Task: estimate the PBEsol+U result for YCr2AlO6 [R3].
Answer: computed VBM–CBM gap 2.43 eV

Q: What does HSE06 give for ScAgTe$_2$ [#122]?
A: The computed VBM–CBM gap is 2.19 eV.

Task: estimate the N12 result for V$_2$WS$_2$Se$_4$ [#156].
Answer: computed VBM–CBM gap 0.00 eV

Task: estimate the PBEsol result for Ni$_3$Hf$_3$Ge$_2$Si [#189].
Answer: computed VBM–CBM gap 0.00 eV

Q: What does HSE06 give for CsCl-type NiMn?
A: The computed VBM–CBM gap is 0.00 eV.
Experiment gives NiMn (L1_0, P4/mmm) a band gap of 0 eV (a metal, no gap).

Q: What does HSE06 give for ScAgSeS [#160] (lattice fixed to that of AgInSeS)?
A: The computed VBM–CBM gap is 2.17 eV.

Q: What does TM give for copper aluminate spinel?
A: The computed VBM–CBM gap is 0.00 eV.

Task: estimate the WC result for MoPd4Ag [Pmmm] (+2.4% biaxial strain in the (010) plane, other dimensions held).
Answer: computed VBM–CBM gap 0.00 eV

Task: estimate the HISS result for PdV$_4$ [#69] (at p = 12 GPa).
Answer: computed VBM–CBM gap 0.00 eV

Q: What does r2SCAN give for Ga$_5$InAg [#123] (-2.4% equibiaxial strain in (110))?
A: The computed VBM–CBM gap is 0.00 eV.

Task: estimate the HSE06 result for titanium orthosilicate [#119].
Answer: computed VBM–CBM gap 3.61 eV

Q: What does LDA give for ordered Ga$_{0.25}$Al$_{0.75}$P [#25] (-1.5% equibiaxial strain in (100))?
A: The computed VBM–CBM gap is 1.25 eV.

Q: What does HSEsol give for Ni2CuSn [Fm-3m]?
A: The computed VBM–CBM gap is 0.00 eV.

Task: estimate the HSE06 result for HfGa12 [Fm-3m].
Answer: computed VBM–CBM gap 0.00 eV

Q: What does PBEsol give for CoCr [#62] (at p = 5 GPa)?
A: The computed VBM–CBM gap is 0.00 eV.

Task: estimate the HSE12s result for inverse perovskite SnCa$_3$O (uniaxially strained by +0.75% along [111]) (remark: doubtful).
Answer: computed VBM–CBM gap 0.41 eV